Relaxed structures from a DFT study of the reaction SiH2Cl2* → SiH2Cl* + Cl* on Si-terminated C54-TiSi2(111) precovered with 10.3 CH3 per nm²

They can include metastable forms and reference structures, such as a clean host or a free molecule. Learned potentials proposed many of the starting structures, and made any amorphous part.

A slab (C14H42Si48Ti24), relaxed in rev-vdW-DF2 with the first 30 atoms held:
128
Lattice="11.8869 0 0 -3.2621 11.4608 0 0 0 27.5" pbc="T T F"
Si 0.07 2.651 6
Si 6.014 2.651 6
Si 2.945 6.471 6
Si 8.889 6.471 6
Si -0.123 10.292 6
Si 5.82 10.292 6
Si 3.042 1.896 6.934
Si 8.986 1.896 6.934
Si -0.026 5.716 6.934
Si 5.917 5.716 6.934
Si 2.849 9.536 6.934
Si 8.792 9.536 6.934
Ti 5.072 0.384 7.256
Ti 11.016 0.384 7.256
Ti 2.004 4.204 7.256
Ti 7.947 4.204 7.256
Ti -1.065 8.024 7.256
Ti 4.879 8.024 7.256
Ti -0.968 3.448 8.19
Ti 4.975 3.448 8.19
Ti 1.907 7.269 8.19
Ti 7.85 7.269 8.19
Ti -1.162 11.089 8.19
Ti 4.782 11.089 8.19
Si 1.062 1.936 8.512
Si 7.005 1.936 8.512
Si 3.937 5.757 8.512
Si 9.88 5.757 8.512
Si 0.868 9.577 8.512
Si 6.812 9.577 8.512
Si 3.996 1.214 9.444
Si 9.936 1.189 9.401
Si 0.945 5.027 9.441
Si 6.91 4.992 9.431
Si 3.822 8.821 9.422
Si -2.116 8.818 9.45
Si 5.778 7.253 9.643
Si 8.858 3.437 9.721
Si 2.905 3.458 9.688
Si -0.144 7.26 9.743
Si 2.758 11.053 9.681
Si 8.676 11.079 9.678
Si -0.052 2.649 10.525
Si -0.296 10.357 10.594
Si 5.948 2.702 10.845
Si 2.845 6.488 10.801
Si 8.896 6.527 10.811
Si 5.704 10.274 10.821
Ti 7.928 1.123 10.948
Ti 4.878 4.999 10.903
Ti 1.749 8.802 10.97
Ti 7.742 8.772 10.989
Ti 2.007 1.256 11.211
Ti -0.979 4.948 11.196
Ti 4.889 0.35 11.752
Ti 10.809 0.358 11.803
Ti 4.796 7.99 11.832
Ti 1.834 4.105 11.901
Ti 7.909 4.242 11.949
Ti -1.047 8.145 11.955
Si 6.784 6.473 12.077
Si 3.609 10.199 12.117
Si 9.772 2.63 12.225
Si -2.281 10.439 12.16
Si 4.055 2.808 12.373
Si 1.051 6.62 12.515
H 7.602 1.029 13.067
Si 0.204 2.362 13.078
Si 0.98 9.677 13.202
C 6.774 0.303 13.263
Si 2.809 0.041 13.378
H 5.832 0.905 13.415
Si -1.154 5.974 13.524
H 4.451 6.34 13.49
H 7.566 3.082 13.815
H -2.001 8.604 13.799
C 8.669 3.001 13.873
C 7.255 5.718 13.862
H 7.688 8.429 13.945
Si 6.668 10.716 13.92
H 3.957 8.025 14.02
H 2.42 3.739 14.147
H 8.304 5.5 14.109
H 5.857 2.672 14.197
C 4.812 3.005 14.165
H 6.615 4.902 14.221
H 8.821 2.001 14.29
C 3.993 6.948 14.301
C -1.744 7.654 14.319
H 3.719 11.409 14.28
H 4.786 4.056 14.481
H 6.993 6.595 14.469
H 9.036 3.724 14.605
Si 2.23 6.303 14.6
C 7.219 9.074 14.693
H 9.212 7.399 14.842
H 4.263 2.418 14.913
C -0.073 1.94 14.964
C 2.262 4.461 14.974
C 1.724 9.664 14.972
H 0.112 0.862 15.061
H -0.988 7.905 15.078
H 2.599 9.019 15.097
C 2.668 0.442 15.245
H 10.762 2.112 15.224
H -0.766 4.128 15.248
H 4.641 6.857 15.188
H 6.373 8.542 15.16
H 2.041 10.691 15.206
C -1.056 5.178 15.259
H 2.337 1.468 15.431
H 1.293 4.225 15.422
H 7.954 9.284 15.492
C 5.75 11.268 15.537
H 8.506 0.779 15.585
H 3.648 0.307 15.722
H 0.558 2.465 15.693
H 3.037 4.249 15.727
H 9.83 5.263 15.716
H 0.974 9.388 15.724
H -1.303 11.217 15.735
H 5.024 10.489 15.832
H -0.379 5.741 15.912
C 1.719 6.921 16.345
H 6.534 11.271 16.315
H 0.763 7.453 16.413
H 2.49 7.588 16.756
H 1.655 6.038 17
